* uncovered Ru(0001) compared with a SiOCH surrogate, methylated amorphous SiO2 carrying 2.8 Si-bound CH3 and 1.4 OH per nm², initial uptake of tricarbonyl(2,3-dimethylbutadiene)ruthenium after the inhibitor acetic acid (100 Pa; a layer with a one-molecule gap in each cell wherever it stays, which leaves SiOCH with none), partial pressure of the precursor: 10 Pa: transition-state theory on r2SCAN+rVV10 (no better than guessing on published processes) (remark: this method missed its lab check on sticking probabilities; first steps on ideal surfaces, not a film's selectivity; one patch of a glass that a learned potential made; the limits are for a further step that takes 1 s or no time; the slab may have a lower form; this approach missed its lab check on selectivity; uptake on Ru(0001) is rough; uptake on SiOCH may be too low) lower limit of the common logarithm of the Ru(0001)-to-SiOCH uptake-rate ratio at 150 °C -11.9, lower limit of the common logarithm of the Ru(0001)-to-SiOCH uptake-rate ratio at 250 °C -9.7, lower limit of the common logarithm of the Ru(0001)-to-SiOCH uptake-rate ratio at 350 °C -8.2, upper limit of log10 of the uptake rate on Ru(0001) over that on SiOCH at 150 °C -10.6, upper limit of log10 of the uptake rate on Ru(0001) over that on SiOCH at 250 °C -7.0, upper limit of log10 of the uptake rate on Ru(0001) over that on SiOCH at 350 °C -5.5
* wurtzite Al0.75Sc0.25N with La on 16.7% of the cation sites, stress-free, one quasi-random Al28Sc12La8N48 cell: r2SCAN+rVV10 (remark: this method missed its lab check) optical dielectric constant normal to the c-axis 5.69, electronic contribution-only relative permittivity ε_∞,33, 3 ∥ c 5.79
* the gas-phase reaction Mg(SiH3)2 → Mg(SiH3) + SiH3: a collision-limit estimate on ωB97M(2)//PBE0-D3(BJ) (remark: not checked against measurements) upper-bound log10 k(p→∞) at 200 °C, with k in s⁻¹ -9.4, upper-bound log10 k(p→∞) at 300 °C, with k in s⁻¹ -4.8, upper-bound log10 k(p→∞) at 400 °C, with k in s⁻¹ -1.5
* surface reaction Ir(CH2CHCH2)(CO)(a) → Ir(CH2CHCH2)(a) + CO(a) over Si-terminated IrSi(011) (axes b < a < c): optB88-vdW//rev-vdW-DF2 (remark: the same calculation in rev-vdW-DF2 missed its lab check; the barrier may be too low, as DFT didn't follow the whole path) activation barrier relative to the adsorbed reactant 0.83 eV
* gaseous YS⁺, singlet, cation of: yttrium monosulfide: ωB97X-D3(BJ) vibrational zero-point energy 0.036 eV, vibrational constant ω_e 583 cm-1
* elementary step cyclo[C(CCH)CCHCHCH]* + O* -> cyclo[C(CCH)CCCHCH]* + OH* on the Ir(211) surface: harmonic transition-state theory on optB88-vdW//rev-vdW-DF2 (remark: the same calculation in rev-vdW-DF2 missed its lab check on barriers; the barrier may be too low, as DFT didn't follow the whole path) base-10 logarithm of the per-site forward rate constant in s⁻¹ at 200 °C and unit coverages -7.0, base-10 logarithm of the per-site forward rate constant in s⁻¹ at 300 °C and unit coverages -3.6, base-10 logarithm of the per-site forward rate constant in s⁻¹ at 400 °C and unit coverages -1.1, common logarithm of the rate constant of the back reaction in s⁻¹ per site, at 300 °C and unit coverages 0.5
* clean C54-TiSi2(001) surface, tetrakis(dimethylamido)hafnium adsorbed on a full inhibitor layer of acetylacetone (enol) (bound by Hacac → C5H7O2* + H*; 2.6 per nm²), less one molecule per cell,, in-plane cell area 1.57 nm²: transition-state theory on optB88-vdW//r2SCAN+rVV10 (remark: not checked against measurements; the slab has a lower form; with estimated vibrations) E_a(molecular desorption, 250 °C) in the Arrhenius rate law 2.37 eV, decadic logarithm of the molecular desorption rate constant in s⁻¹ at 150 °C -4.2, decadic logarithm of the molecular desorption rate constant in s⁻¹ at 250 °C 1.3, decadic logarithm of the molecular desorption rate constant in s⁻¹ at 350 °C 4.9
* beta-trisilicon tetranitride, C(Si)-P(Si) pair, lowest-energy configuration for each charge state: HSE (remark: the supercell may bias an open shell's anisotropy; its two charges lie on unlike sites or axes; a charge isn't stable at this strain; not checked against measurements) Fermi level above E_V at which the stable charge state changes between +1 and 0, with +2% biaxial strain in the (001) plane 3.674 eV
* gas-phase electron-impact dissociative ionization TaClBr4 + e⁻ → Cl⁺ + TaBr4 + 2e⁻: PBE0-D3(BJ)//ωB97X-D3(BJ) (remark: not checked against measurements) thermochemical reaction threshold ΔE(0 K) 16.52 eV
* gas-phase reaction Zn(C2H5)F → ZnHF + C2H4: ωB97M(2)//PBE0-D3(BJ) (remark: not checked against measurements) reaction enthalpy at 298 K 108.7 kJ mol⁻¹
* amorphous In-Ga-Zn oxide (In:Ga:Zn = 5:1:6), Ga atom (bonded to 4 O; 3.32 Å from the defect) at interstitial H (charge +1; as a hydroxyl; nearest metals Zn at 2.6 Å, Zn at 2.6 Å, In at 2.6 Å, Zn at 2.8 Å and Zn at 2.8 Å): HSE06 on r2SCAN geometries (remark: such values missed their lab check; a learned potential made the glass; includes a lasting rearrangement of the glass) C_Q (e²qQ/h) of ⁷¹Ga 18.6 MHz
* gas-phase reaction InH3(NHMe2) → InH3 + HNMe2: PBE0-D3(BJ) d_reactant(In-N), leaving ligand 2.370 Å, total WMBO to the leaving ligand 0.36, inverse compliance constant of the breaking bond 74 N/m, sum of Bader atomic charges over the leaving ligand in the reactant 0.10 e, D_e to unrelaxed fragments 105 kJ mol⁻¹
* clean m-HfO2(-111), ligand transfer O* + CCl4 → O-CCl3* + Cl*, which hands Cl to a top Hf atom (originally bonded to 6 O), 1.31 nm² slab cell: RPBE//r2SCAN+rVV10 (remark: not checked against measurements; the ligand ends on another atom) energy of the product relative to the separated reactants -1.33 eV
* InGaZnO4 with an amorphous structure, O atom (neighbours Ga at 1.85 Å (which has 4 O), Zn at 2.01 Å (4 O), Ga at 2.09 Å (5 O), Zn at 2.21 Å (5 O); 3.75 Å from the defect) at an O vacancy (charge 0; the missing O was bonded to 2 In and 1 Zn; nearest metals In at 1.8 Å, In at 1.8 Å, Zn at 2.9 Å, Zn at 3.4 Å and Ga at 3.6 Å): LAK ΔSCF on r2SCAN geometries (remark: not checked against measurements; a learned potential made the glass) ΔBE(O 1s) relative to the O mean in the defect-free film 0.09 eV
* a-InGaZnO (In:Ga:Zn = 2:1:1), O atom (bonded to 1 In, 1 Ga and 1 Zn; 1.64 Å from the defect) at interstitial H (charge +1; as a hydroxyl; nearest metals Ga at 2.4 Å, In at 2.5 Å, Zn at 2.6 Å, In at 2.6 Å and Zn at 3.0 Å): LAK on r2SCAN geometries (remark: such values missed their lab check; a learned potential made the glass) nuclear quadrupole coupling constant C_Q of ¹⁷O -3.18 MHz
* In2O3 with an amorphous structure, In atom (bonded to 5 O; 2.34 Å from the defect) at an O vacancy (charge +2; the missing O was bonded to 4 In; nearest metals In at 2.2 Å, In at 2.3 Å, In at 2.3 Å, In at 2.7 Å and In at 3.6 Å): r²SCAN (remark: such values missed their lab check, which had only other elements; a learned potential made the glass; includes a lasting rearrangement of the glass) quadrupole coupling constant C_Q of ¹¹⁵In -377 MHz, EFG asymmetry parameter η 0.45